{"formula": "Cu3VS3Se", "sg": "R3m", "xc": "MACE-MPA-0 (machine-learned potential)", "single-crystal elastic constant C44 [GPa]": 30.09, "ν_H": 0.238, "v_L (polycrystal) [km/s]": 4.248, "transverse acoustic velocity v_T in polycrystalline form [km/s]": 2.492, "Θ_D (elastic) [K]": 299.9}
{"formula": "B1 zinc selenide", "case": "+3% isotropic strain within the (001) plane", "xc": "TPSS", "electronic DOS in a window of about ±0.2 eV centered on the Fermi energy [states/eV per atom]": 0.329, "mean Fermi speed [10⁵ m/s]": 4.253, "strain energy E_s [meV per atom]": 6.865, "mean in-plane normal stress in the tension-positive convention [GPa]": 3.644}
{"formula": "Rb2TeCl4I2", "sg": "I4/m", "xc": "B3LYP", "theoretical E_g (direct) [eV]": 3.240}
{"formula": "InAlPAs", "sg": "R3m", "case": "under biaxial strain of +3% in the (0001) plane, other dimensions fixed", "xc": "r2SCAN", "strain energy E_s [meV per atom]": 22.50, "mean in-plane normal stress in the tension-positive convention [GPa]": 4.658}
{"formula": "ordered Zr0.5Hf0.5Ru", "sg": "P4/mmm", "case": "fixed ZrTaRu2 cell", "xc": "optB86b-vdW", "electronic DOS in a window of about ±0.2 eV centered on the Fermi energy [states/eV per atom]": 0.358, "mean Fermi speed [10⁵ m/s]": 5.048}
{"formula": "MgLaAgP2", "sg": "Cm", "xc": "HSE06", "mean atomic volume [Å^3/atom]": 22.0}
{"formula": "CaCdAsH", "sg": "P63mc", "case": "fixed CaCdPH cell", "xc": "PBEsol", "low-frequency dielectric constant": 14.7}
{"formula": "SnSeS4", "sg": "P2/m", "xc": "rVV10", "B_0 [GPa]": 36}